Computed values

r2SCAN run on NiSi2/Si (type A, doping 3 × 10²⁰ cm⁻³) finished: Schottky barrier height for electrons = 0.511 eV, depth of E_F in the slab's own bands = 0.00 eV, log10 of the p-type specific contact resistance = -8.90 Ω cm²